Formula; System; Theory; Remark; Result
gas-phase reaction BMe2(SiH3) → BMe2 + SiH3; -; r²SCAN-D4//PBE0-D3(BJ); not checked against measurements; bond dissociation energy at 298 K (as an enthalpy) 323.1 kJ/mol
gas-phase reaction SMe2 → SMe + Me; -; ωB97M-V//PBE0-D3(BJ); not checked against measurements; "bond dissociation energy at 298 K (as an enthalpy) 307.1 kJ/mol; reaction Gibbs free energy at 298 K and 1 bar 261 kJ/mol; reaction Gibbs free energy at 500 K and 1 bar 228 kJ/mol; reaction Gibbs free energy at 700 K and 1 bar 196 kJ/mol"
gas-phase reaction BBr3(py) → BBr3 + pyridine; py: pyridine; CCSD(T)//PBE0-D3(BJ); -; bond dissociation energy at 298 K (as an enthalpy) 125.6 kJ/mol
gas-phase reaction SiH2(NH3) → SiH2 + NH3; -; CCSD(T)//PBE0-D3(BJ); not checked against measurements; bond dissociation energy at 298 K (as an enthalpy) 104.9 kJ/mol
gas-phase reaction GaMe2(StBu) → GaMe2 + StBu; -; ωB97M-V//PBE0-D3(BJ); not checked against measurements; "bond dissociation energy at 298 K (as an enthalpy) 350.2 kJ/mol; reaction Gibbs free energy at 298 K and 1 bar 297 kJ/mol; reaction Gibbs free energy at 500 K and 1 bar 259 kJ/mol; reaction Gibbs free energy at 700 K and 1 bar 221 kJ/mol"
gas-phase reaction Zr(iBu)4 → Zr(iBu)3 + iBu; -; PBE0-D3(BJ); not checked against measurements; "bond dissociation energy at 298 K (as an enthalpy) 290.0 kJ/mol; ΔS of reaction at T = 298 K and p = 1 bar 204 J/(mol K)"
the gas-phase reaction MoCl5(PH3) → MoCl5 + PH3; -; ωB97M(2)//PBE0-D3(BJ); this method missed its lab check; bond dissociation energy at 298 K (as an enthalpy) 66.5 kJ/mol
the gas-phase reaction SnCl3(NMe2) → SnCl3 + NMe2; -; PBE0-D3(BJ); not checked against measurements; "bond dissociation energy at 298 K (as an enthalpy) 228.3 kJ/mol; ΔS of reaction at T = 298 K and p = 1 bar 185 J/(mol K)"
the gas-phase reaction ZrMe3 → ZrMe2 + Me; -; PBE0-D3(BJ); "not checked against measurements; a ground state's spin is unsure"; "bond dissociation energy at 298 K (as an enthalpy) 310.2 kJ/mol; ΔS of reaction at T = 298 K and p = 1 bar 134 J/(mol K)"
gas-phase reaction Sb(SiMe3)Cl2 → SbCl2 + SiMe3; -; ωB97M-V//PBE0-D3(BJ); -; "bond dissociation energy at 298 K (as an enthalpy) 250.0 kJ/mol; reaction Gibbs free energy at 298 K and 1 bar 198 kJ/mol; reaction Gibbs free energy at 500 K and 1 bar 160 kJ/mol; reaction Gibbs free energy at 700 K and 1 bar 124 kJ/mol"
gas-phase reaction AlH3(NH2Me) → AlH3 + MeNH2; -; ωB97M-V//PBE0-D3(BJ); this method missed its lab check; "bond dissociation energy at 298 K (as an enthalpy) 127.3 kJ/mol; reaction Gibbs free energy at 298 K and 1 bar 86 kJ/mol; reaction Gibbs free energy at 500 K and 1 bar 57 kJ/mol; reaction Gibbs free energy at 700 K and 1 bar 30 kJ/mol"
gas-phase reaction Zr(NMe2)3(OH) → Zr(NMe2)3 + OH; -; PBE0-D3(BJ); not checked against measurements; "bond dissociation energy at 298 K (as an enthalpy) 512.4 kJ/mol; ΔS of reaction at T = 298 K and p = 1 bar 122 J/(mol K)"
gas-phase reaction SiH3Cl → SiH2Cl + H; -; ωB97M(2)//PBE0-D3(BJ); -; bond dissociation energy at 298 K (as an enthalpy) 386.3 kJ/mol
gas-phase reaction SnCl2(CO) → SnCl2 + CO; -; CCSD(T)//PBE0-D3(BJ); "not checked against measurements; a ligand is only loosely held"; bond dissociation energy at 298 K (as an enthalpy) 13.2 kJ/mol
gas-phase reaction In(allyl)Me2 → InMe2 + allyl; -; r²SCAN-D4//PBE0-D3(BJ); not checked against measurements; bond dissociation energy at 298 K (as an enthalpy) 175.9 kJ/mol
the gas-phase reaction ZrCl3(OEt) → ZrCl3 + OEt; -; PBE0-D3(BJ); not checked against measurements; "bond dissociation energy at 298 K (as an enthalpy) 468.9 kJ/mol; ΔS of reaction at T = 298 K and p = 1 bar 175 J/(mol K)"
gas-phase reaction SiCl3(OCH2CF3) → SiCl3 + OCH2CF3; -; ωB97M-V//PBE0-D3(BJ); not checked against measurements; "bond dissociation energy at 298 K (as an enthalpy) 487.8 kJ/mol; reaction Gibbs free energy at 298 K and 1 bar 431 kJ/mol; reaction Gibbs free energy at 500 K and 1 bar 390 kJ/mol; reaction Gibbs free energy at 700 K and 1 bar 348 kJ/mol"
gas-phase reaction Si(OMe)3(OiPr) → Si(OMe)2(OiPr) + OMe; -; PBE0-D3(BJ); not checked against measurements; "bond dissociation energy at 298 K (as an enthalpy) 487.5 kJ/mol; ΔS of reaction at T = 298 K and p = 1 bar 184 J/(mol K)"
gas-phase reaction AlF3(PMe3) → AlF3 + PMe3; -; r²SCAN-D4//PBE0-D3(BJ); this method missed its lab check; bond dissociation energy at 298 K (as an enthalpy) 154.0 kJ/mol
gas-phase reaction HfCl3(NH2) → HfCl2(NH2) + Cl; -; PBE0-D3(BJ); not checked against measurements; "bond dissociation energy at 298 K (as an enthalpy) 502.3 kJ/mol; ΔS of reaction at T = 298 K and p = 1 bar 124 J/(mol K)"
gas-phase reaction Co(CO)2(NO)(SMe2) → Co(CO)(NO)(SMe2) + CO; -; PBE0-D3(BJ); "this method missed its lab check; the functionals disagree widely"; "bond dissociation energy at 298 K (as an enthalpy) 133.3 kJ/mol; ΔS of reaction at T = 298 K and p = 1 bar 158 J/(mol K)"
gas-phase reaction Al(dmp)3 → Al(dmp)2 + dmp; dmp: 3-dimethylaminopropyl; ωB97M-V//PBE0-D3(BJ); not checked against measurements; "bond dissociation energy at 298 K (as an enthalpy) 356.5 kJ/mol; reaction Gibbs free energy at 298 K and 1 bar 288 kJ/mol; reaction Gibbs free energy at 500 K and 1 bar 240 kJ/mol; reaction Gibbs free energy at 700 K and 1 bar 191 kJ/mol"
gas-phase reaction SbCl2(NiPr2) → SbCl2 + NiPr2; -; ωB97M(2)//PBE0-D3(BJ); not checked against measurements; bond dissociation energy at 298 K (as an enthalpy) 243.9 kJ/mol
gas-phase reaction LaCl3(py) → LaCl3 + pyridine; py: pyridine; CCSD(T)//PBE0-D3(BJ); not checked against measurements; bond dissociation energy at 298 K (as an enthalpy) 136.2 kJ/mol
gas-phase reaction SiMe3(NHEt) → SiMe3 + NHEt; -; CCSD(T)//PBE0-D3(BJ); not checked against measurements; bond dissociation energy at 298 K (as an enthalpy) 425.8 kJ/mol
gas-phase reaction ClF3 → ClF2 + F; -; PBE0-D3(BJ); not checked against measurements; "bond dissociation energy at 298 K (as an enthalpy) 185.9 kJ/mol; ΔS of reaction at T = 298 K and p = 1 bar 142 J/(mol K)"
gas-phase reaction WCl4(NH2)2 → WCl3(NH2)2 + Cl; -; PBE0-D3(BJ); -; "bond dissociation energy at 298 K (as an enthalpy) 208.6 kJ/mol; ΔS of reaction at T = 298 K and p = 1 bar 146 J/(mol K)"
gas-phase reaction WCl3(NH2)3 → WCl3(NH2)2 + NH2; -; r²SCAN-D4//PBE0-D3(BJ); not checked against measurements; bond dissociation energy at 298 K (as an enthalpy) 217.8 kJ/mol
the gas-phase reaction GeMe3(NMe2) → GeMe2(NMe2) + Me; -; ωB97M(2)//PBE0-D3(BJ); -; bond dissociation energy at 298 K (as an enthalpy) 329.1 kJ/mol
gas-phase reaction MgBr → Mg + Br; -; ωB97M(2)//PBE0-D3(BJ); not checked against measurements; bond dissociation energy at 298 K (as an enthalpy) 255.4 kJ/mol
gas-phase reaction W(CO)5(N2) → W(CO)4(N2) + CO; -; ωB97M(2)//PBE0-D3(BJ); this method missed its lab check; bond dissociation energy at 298 K (as an enthalpy) 190.3 kJ/mol
the gas-phase reaction Ti(iBu)(NMe2)3 → Ti(NMe2)3 + iBu; -; CCSD(T)//PBE0-D3(BJ); -; bond dissociation energy at 298 K (as an enthalpy) 275.7 kJ/mol